* Nb$_{2}$SbO$_{7}$F (Amm2): SevenNet-0 (machine-learned potential) (remark: doubtful: the cell and its end members may not have kept one structure) energy of mixing from Sb3O7F and Nb3O7F in the Cmmm structure 27.05 meV/atom